Calculated properties

[PBEsol on rescaled r2SCAN geometries] Cu in Fm-3m, Mo-B pair (Mo on Cu's site and interstitial B), 108-site supercell (remark: not checked against measurements; the lone B has another site of nearly the same energy; only an order of magnitude, with no vibrational entropy): log10 of the equilibrium pairing constant (the pairs' concentration over the product of the lone atoms', all per host atom, in dilute solution at 100 °C) = 9.0, log10 of the equilibrium pairing constant (the pairs' concentration over the product of the lone atoms', all per host atom, in dilute solution at 400 °C) = 5.4